Q: What does r2SCAN+rVV10 give for the reaction [C6H6N]* + ZrCp(NMe2)3 → NMe2* + [C6H6N]Zr(C5H5)(NMe2)2* (ZrCp(NMe2)3 = (cyclopentadienyl)tris(dimethylamido)zirconium) at a full inhibitor layer of aniline (bound by aniline → C6H6N* + ½ H2; 4.5 per nm²), less one molecule per cell, on TiN (100), bare (lateral cell area: 1.78 nm²)?
A: The Bader atomic charge of the Ti atom taking part in the reaction, at the transition state is 1.96 e and the Bader atomic charge of the Zr atom taking part in the reaction, at the transition state is 2.22 e.

Task: estimate the rev-vdW-DF2//r2SCAN+rVV10 result for the reaction HfCp2Me2 → Hf(C5H5)2Me* + Me* (HfCp2Me2 = bis(cyclopentadienyl)dimethylhafnium) at a full inhibitor layer of butanethiol (bound by BuSH → C4H9S* + ½ H2; 6.1 per nm²), less one molecule per cell, on bare Cu(111) (1.48 nm² cell) (remark: not checked against measurements; from a constrained structure, not a true saddle).
Answer: transition-state energy relative to the separated reactants 3.55 eV, surface reaction barrier starting from the adsorbed state 4.06 eV and inhibitor-induced shift in transition-state energy (inhibited minus uninhibited surface, each at its best site) 3.54 eV

Q: What does transition-state theory on rev-vdW-DF2//r2SCAN+rVV10 give for H2 adsorbed on a full inhibitor layer of pyridine (bound by pyridine → C5H4N* + ½ H2; 4.6 per nm²) on bare Mo(110) (1.54 nm² cell) (remark: r2SCAN+rVV10 missed its lab check on layers' densities and losses)?
A: The log10 of the molecular desorption rate constant in s⁻¹ at 150 °C is 12.9, the log10 of the molecular desorption rate constant in s⁻¹ at 250 °C is 12.8, the log10 of the molecular desorption rate constant in s⁻¹ at 350 °C is 12.8 and the log10 of the molecular desorption rate constant in s⁻¹ at 450 °C is 12.7.

Q: What does optB88-vdW//r2SCAN+rVV10 give for the reaction [C6H6N]* + HfCp2Cl2 → Cl* + [C6H6N]Hf(C5H5)2Cl* (HfCp2Cl2 = dichlorobis(cyclopentadienyl)hafnium) at a full inhibitor layer of aniline (bound by aniline → C6H6N* + ½ H2; 2.7 per nm²), less one molecule per cell, on pristine W(110) (lateral cell area: 1.48 nm²) (remark: not checked against measurements)?
A: The ΔE, separated reactants → adsorbed products is -1.04 eV.